Calculated properties

a-InGaZnO4 (cooling rate 3 K/ps), O atom (neighbours Ga at 1.82 Å (which has 4 O), In at 2.02 Å (4 O), Zn at 2.02 Å (5 O); 2.89 Å from the defect) at interstitial H (charge -1; as H on metal; nearest metals Zn at 1.6 Å, In at 1.8 Å, In at 3.4 Å, In at 3.4 Å and Zn at 3.4 Å) / r²SCAN (remark: such values missed their lab check; a learned potential made the glass; usually not the lowest form at this charge; includes a lasting rearrangement of the glass; the sign means little, as η is near 1) / quadrupole coupling C_Q of ¹⁷O -4.20 MHz / field-gradient asymmetry η 0.97